Calculated properties

## rhombohedral InSn3I8 (space group R-3m, rhombohedral)
r2SCAN+rVV10 results
mean Bader charge (In): 0.89 e
mean Bader charge (Sn): 0.96 e
mean Bader charge (I): -0.47 e